cubic Cu₄OS (space group No. 215) was studied in PBEsol, where its lowest optical phonon at the zone centre (negative if imaginary) equals -25.58 cm⁻¹.
Within PBE, orthorhombic Ti₃CoPd₂Ge₃ (space group No. 38) is found to have a lowest optical phonon at the zone centre (negative if imaginary) of 53.64 cm⁻¹.